First-principles data

At the HISS level, Te at the O position (TeO) in monoclinic HfO₂ (O site surrounded by 3 Hf atoms averaging 2.08 Å away, m_tot(q = +2) = 0 μB, m_tot(q = +1) = 1 μB) (remark: it has rearranged away from the named sites; one charge is never the lowest (negative U); such values missed their lab check) shows a vertical emission energy if radiative (electron capture at charge +2) of 0.98 eV and a vertical photoionization energy (electron release from charge +1) of 4.72 eV.

At the DD-r2SCAN level, Pd at the Si position (PdSi) in beta-Si₃N₄ (P6₃/m) (net spin moment: 3 μB for charge -1, 2 μB for charge -2) (remark: the spin is unsure; such values missed their lab check) shows a vertical emission energy if radiative (electron capture at charge -1) of 3.07 eV, a vertical photoionization energy (electron release from charge -2) of 4.53 eV, a vertical emission energy if radiative (hole capture at charge -2) of 2.42 eV and a vertical photoionization energy (hole release from charge -1) of 3.88 eV.

At the HSE06 level, the vacancy–vacancy complex (VO–VO) in monoclinic Ga₂O₃ (at O sites with 3 Ga neighbors (average 1.91 Å) and 3 Ga neighbors (average 1.87 Å), spin moment 1 μB in the +1 charge state and 0 μB in the 0 charge state, with the 0 charge state in a metastable structure) (remark: one charge is never the lowest (negative U); the host also self-traps holes; such energies were too low in their lab check) shows a vertical emission energy if radiative (hole capture at charge 0) of 2.13 eV.

At the HSE06 level, an interstitial vanadium atom in zinc-blende Si₀.₅Ge₀.₅ (ordered compound, not a random alloy, M_tot(q = +2) = 3 μB, M_tot(q = +1) = 4 μB) (remark: such energies were too low in their lab check) shows a vertical emission energy if radiative (electron capture at charge +2) of 0.67 eV, a vertical photoionization energy (electron release from charge +1) of 0.70 eV, a vertical emission energy if radiative (hole capture at charge +1) of 0.39 eV and a vertical photoionization energy (hole release from charge +2) of 0.42 eV.